At the r²SCAN level, hexagonal AuTiZn4 [P6/mmm, no. 191] shows an interband contribution to ε2 at 3 eV of 16 and an interband contribution to ε2 at 5 eV of 10.

At the r2SCAN+rVV10 level, triclinic C11H16ClNO2 [P-1, no. 2] shows an effective mass of holes at 3° to the b-axis of 2.4 m_0, a mh at 12° to the (001) plane normal of 17 m_0 and a hole effective mass at 8 degrees from the direction perpendicular to the bc plane of 28 m_0.

According to r²SCAN, tetragonal F2GdS2Y [P4mm, no. 99] has a ΔEf of -3.33 eV/atom.

At the r²SCAN level, tetragonal Bi2MgPt2Ti [I-42d, no. 122] shows an average QTAIM charge of Mg of 1.62 e, an average QTAIM charge of Ti of 1.52 e, an average QTAIM charge of Pt of -1.64 e and an average QTAIM charge of Bi of 0.07 e.

At the r²SCAN level, LaNi4CuGa2 [R-3m] shows a La 5d projected DOS at the Fermi level (states/eV per La atom) of 0.59, a La 4f projected DOS at the Fermi level (states/eV per La atom) of 0.081, a Ni 3d projected DOS at the Fermi level (states/eV per Ni atom) of 0.40, a Cu 3d projected DOS at the Fermi level (states/eV per Cu atom) of 0.13, a Ga 4s projected DOS at the Fermi level (states/eV per Ga atom) of 0.049 and a Ga 4p projected DOS at the Fermi level (states/eV per Ga atom) of 0.29.

According to r²SCAN, Pd5AlSb [P4/mmm] has a ρλ product along the least favorable axis of 37.7 ×10⁻¹⁶ Ω m².

According to r²SCAN, trigonal As2CsNpO8 [P-3, no. 147] has an effective mass of conduction electrons within the a–b plane of 4.3 m_0.

At the HSE level, hexagonal BBa3O7P [P6_3mc, no. 186] shows a computed energy band gap of 5.00 eV.

According to r²SCAN, hexagonal Ni3SiZr2 [P6_3/mmc, no. 194] has an abs. cross section per particle volume (small sphere in water, 400–700 nm) of 13 μm²/μm³ and an abs. cross section per particle volume (small sphere in water, 700–1350 nm) of 4.5 μm²/μm³.

According to r²SCAN, monoclinic AsHK [C2/m, no. 12] has an E_hull of 21 meV per atom, a cohesive energy of 2.39 eV/atom and a density ρ of 2.73 g/cc.

At the r2SCAN+U level, double perovskite Ca2CrO6Ta shows a compression modulus of 185 GPa.

At the r²SCAN level, tetragonal AgCHf2Ti [P4/mmm, no. 123] shows an interband contribution to ε2 at 0.5 eV of 7.9, an interband contribution to ε2 at 0.75 eV of 13, an interband contribution to ε2 at 1 eV of 20, an interband contribution to ε2 at 1.25 eV of 20, an interband contribution to ε2 at 1.5 eV of 19 and an interband contribution to ε2 at 2 eV of 17.